We ran HSE06 on CGe₇Si₂ (#160) (remark: doubtful: it includes the strain energy of another functional's geometry) and found that its formation energy from the elements is 0.31 eV atom⁻¹. We ran RPA@r2SCAN on Ta₂PdNi₃Al₂ intermetallic (#156) and found that its formation energy from the elements is -0.42 eV atom⁻¹. When BaHg2P2 (P-3m1) is calculated with r2SCAN, the formation energy from the elements is -0.47 eV atom⁻¹. When NaYbF₃ (sodium ytterbium fluoride) (#221) is calculated with PBEsol (remark: doubtful: two programs disagree under PBEsol), the formation energy from the elements is -3.51 eV atom⁻¹. We ran r2SCAN+rVV10 on Ba2TiSnS6 (P4mm) (remark: doubtful: it includes the strain energy of another functional's geometry) and found that its formation energy from the elements is -1.59 eV atom⁻¹. When In₃GaV₄O₁₆ (indium gallium vanadium oxide) (#5) is calculated with MS2 (remark: doubtful: it includes the strain energy of another functional's geometry), the formation energy from the elements is -2.15 eV atom⁻¹. When TaRhCu₄ intermetallic (#216) is calculated with HSE06 (remark: doubtful: it includes the strain energy of another functional's geometry), the formation energy from the elements is -0.11 eV atom⁻¹. We ran MACE-MPA-0 (machine-learned potential) on InScB2N4 (P3m1) and found that its formation energy from the elements is -0.38 eV atom⁻¹. When GeSe₆Sn₂ (#164) is calculated with vdW-DF3-opt1, the formation energy from the elements is -0.25 eV atom⁻¹. We ran PBEsol on UNi₂Ge₂ (uranium nickel germanide) (#139) (remark: not the ground state) and found that its formation energy from the elements is -0.38 eV atom⁻¹. We ran LAK on Ag₂BiGaGeO₆ (#5) (remark: doubtful: it includes the strain energy of another functional's geometry) and found that its formation energy from the elements is -1.29 eV atom⁻¹. We ran LDA on Ca₂GeSiZn₆ (#38) and found that its formation energy from the elements is -0.34 eV atom⁻¹. We ran r2SCAN on LaV₂B₂ (lanthanum vanadium boride) (#139) and found that its formation energy from the elements is -0.22 eV atom⁻¹. We ran MACE-MPA-0 (machine-learned potential) on GeSU (#139) and found that its formation energy from the elements is -0.98 eV atom⁻¹. We ran PET-OMat-S (machine-learned potential) on GeMn₄SiTa₂ (#123) and found that its formation energy from the elements is -0.27 eV atom⁻¹. We ran BEEF-vdW on Lu₂Co₃NiSi₄ (lutetium cobalt nickel silicide) (#72) (Ibam atomic arrangement with 50% mixed pairs) (remark: doubtful: it includes the strain energy of another functional's geometry) and found that its formation energy from the elements is -0.75 eV atom⁻¹. When Re₂S₄Se₂W (#187) is calculated with mBEEF (remark: doubtful: it includes the strain energy of another functional's geometry), the formation energy from the elements is -0.25 eV atom⁻¹. We ran SOGGA on Au₂F₄O₂Ru (#12) (remark: doubtful: it includes the strain energy of another functional's geometry) and found that its formation energy from the elements is -0.80 eV atom⁻¹. When Mo₃Rh₄Co intermetallic (#35) is calculated with r2SCAN, the formation energy from the elements is 0.00 eV atom⁻¹. When AsBeCaH (#156) is calculated with RPA@r2SCAN, the formation energy from the elements is -0.82 eV atom⁻¹. We ran PBEsol+D3 on Cd3Zn5Te8 (R3m) (remark: doubtful: it includes the strain energy of another functional's geometry) and found that its formation energy from the elements is -0.17 eV atom⁻¹. We ran r2SCAN+rVV10 on Sc₄CoNi₃Ga₈ intermetallic (#8) and found that its formation energy from the elements is -0.67 eV atom⁻¹. We ran RPA@r2SCAN on CdPbTe2 (P4/mmm) (remark: doubtful: it includes the strain energy of another functional's geometry) and found that its formation energy from the elements is -0.36 eV atom⁻¹. When As₃S₂Te (#164) is calculated with HSE06+D3(BJ) (remark: doubtful: it includes the strain energy of another functional's geometry), the formation energy from the elements is -0.04 eV atom⁻¹. When Pt₃NiSe₈ (platinum nickel selenide) (#166) is calculated with r2SCAN+D3(BJ), the formation energy from the elements is -0.39 eV atom⁻¹. When Nb₂Co₄Al₃ intermetallic (#164) is calculated with r2SCAN, the formation energy from the elements is -0.36 eV atom⁻¹. We ran RPA@r2SCAN on Li₃VO₄ (lithium orthovanadate) (#12) (remark: doubtful: it includes the strain energy of another functional's geometry) and found that its formation energy from the elements is -2.32 eV atom⁻¹. We ran PET-OMat-S (machine-learned potential) on Zr₄Ru₈SnGe₃ (zirconium ruthenium tin germanide) (#221) and found that its formation energy from the elements is -0.58 eV atom⁻¹. We ran HSE06 on TaRhCu₂Ni₂ intermetallic (#44) and found that its formation energy from the elements is -0.14 eV atom⁻¹. When In₃VO₄ (indium vanadium oxide) (#44) is calculated with LDA (remark: doubtful: it includes the strain energy of another functional's geometry), the formation energy from the elements is -1.67 eV atom⁻¹. When HfSe₂ (hafnium diselenide) (#194) is calculated with LDA, the formation energy from the elements is -1.19 eV atom⁻¹. When C₄H₉As₇ (#11) is calculated with optB88-vdW (remark: doubtful: it includes the strain energy of another functional's geometry), the formation energy from the elements is 0.29 eV atom⁻¹.